AMSET without the carriers' screening of phonons (r2SCAN's bands fitted to HSE06's, with spin-orbit coupling) predicts that corundum-type In2O3 (R-3c) (temperature: 900, bands: hse06, carriers: electrons, doping: 19) has an electron mobility at 900 K (AMSET) of 32 cm2/V·s, a μ_e (AMSET, 900 K, second-best axis) of 33 cm2/V·s, a polar optical phonon (POP) fraction of intrinsic electron scattering at 900 K of 99 %, a polar optical phonon scattering rate of electrons in the pure crystal at 900 K of 239.2 per ps, a μ_e (n = 10¹⁹ cm⁻³, 900 K, AMSET) of 27 cm2/V·s and an electron conductivity σ_n at 900 K (10¹⁹ electrons/cm³, AMSET) of 44 S/cm.

DFT-r2SCAN gives YGdNa2Se4 (R-3m) a bulk modulus B_0 of 41 GPa.